Simulation summary

The (010) surface of BaAg2GeS4 (space group I222) (10.3 Å film) was studied in PET-OMat-S (machine-learned potential), where its specific surface energy equals 0.20 J/m^2. Within GGA-PBEsol, a (10-11)-oriented surface of Ag6Au7 (space group R-3m) (9.3 Å film) is found to have a specific surface energy of 0.91 J/m^2. A (100)-oriented surface of BaGaLiP2 (space group C2/m) (16.2 Å film) was studied in HSE, where its specific surface energy equals 0.91 J/m^2. A (11-20)-oriented surface of GeHf4N2P (space group P-6m2) (8.2 Å film) was studied in PET-MAD-S 1.6 (machine-learned potential), where its specific surface energy equals 2.04 J/m^2. A (110)-oriented surface of AuLa2Ni2 (space group Cmmm) (11.3 Å film) was studied in HSEsol (remark: doubtful: it includes the strain energy of another functional's geometry), where its specific surface energy equals 1.26 J/m^2. The (110) surface of CaSn2S3 (space group I4/mmm) (11.4 Å film) was studied in DFT-LDA (remark: doubtful: it includes the strain energy of another functional's geometry), where its specific surface energy equals 0.30 J/m^2. A (100)-oriented surface of orthorhombic BeN2Si (5.0 Å film) was studied in BEEF-vdW (remark: doubtful: it includes the strain energy of another functional's geometry), where its specific surface energy equals 2.10 J/m^2. The (100) surface of LiSrBi (space group Pnma) (16.2 Å film) was studied in HSE (remark: doubtful: the cells may differ in a second way, such as a distortion that only some of them made, so their differences needn't come from the stated change), where its specific surface energy equals 0.78 J/m^2. A (100)-oriented surface of Cr2N5Zr3 (space group C2/m) (17.5 Å film) was studied in HSE12s (remark: doubtful: it includes the strain energy of another functional's geometry), where its specific surface energy equals 1.85 J/m^2. Within rev-vdW-DF2, the (110) surface of Ti3MoN2 (space group C2/m) (11.3 Å film) (remark: doubtful: it includes the strain energy of another functional's geometry) is found to have a specific surface energy of 2.79 J/m^2. A (100)-oriented surface of FeGeY (space group I4/mmm) (4.0 Å film) was studied in SevenNet-l3i5 (machine-learned potential), where its specific surface energy equals 1.41 J/m^2. A (100)-oriented surface of Ba2LaRh (space group P4/nmm) (8.2 Å film) was studied in GGA-PBEsol, where its specific surface energy equals 0.63 J/m^2. A (11-20)-oriented surface of As2Li4Sr (space group R-3m) (4.4 Å film) was studied in HSE, where its specific surface energy equals 0.66 J/m^2. Within HSE, a (110)-oriented surface of CuMgZr4 (space group P4/mmm) (8.8 Å film) (remark: doubtful: it includes the strain energy of another functional's geometry) is found to have a specific surface energy of 1.68 J/m^2. Within DFT-LDA, a (110)-oriented surface of Co2PdSc3 (space group P4/mmm) (8.9 Å film) (remark: doubtful: it includes the strain energy of another functional's geometry) is found to have a specific surface energy of 1.94 J/m^2. A (110)-oriented surface of AsCa2PSn2 (space group P4mm) (11.8 Å film) was studied in WC (remark: doubtful: it includes the strain energy of another functional's geometry), where its specific surface energy equals 0.53 J/m^2. Within vdW-DF3-opt1, a (100)-oriented surface of AlCu2InS4 (space group I-42m) (13.5 Å film) (remark: doubtful: it includes the strain energy of another functional's geometry) is found to have a specific surface energy of 0.95 J/m^2. Within HSE, a (110)-oriented surface of CrV5W4 (space group P4/mmm) (4.3 Å film) (remark: doubtful: it includes the strain energy of another functional's geometry) is found to have a specific surface energy of 3.32 J/m^2. A (001)-oriented surface of LaS3Y (space group P2_1/m) (15.6 Å film) was studied in HSE, where its specific surface energy equals 0.62 J/m^2. A (100)-oriented surface of Cl2Rb (space group I4/mmm) (6.7 Å film) was studied in SevenNet-l3i5+D3(BJ) (machine-learned potential), where its specific surface energy equals 0.33 J/m^2. Within r²SCAN, the (110) surface of Pd8Zn2Sb (space group C2/m) (3.9 Å film) is found to have a specific surface energy of 1.59 J/m^2. The (11-20) surface of Pt2AuCu (space group P63/mmc) (4.1 Å film) was studied in GGA-PBEsol, where its specific surface energy equals 2.03 J/m^2. A (110)-oriented surface of IrNiScY (space group F-43m) (9.2 Å film) was studied in GGA-PBEsol, where its specific surface energy equals 1.37 J/m^2. A (100)-oriented surface of Al3Si2Y2 (space group C2/m) (14.9 Å film) was studied in HISS (remark: doubtful: it includes the strain energy of another functional's geometry), where its specific surface energy equals 1.36 J/m^2.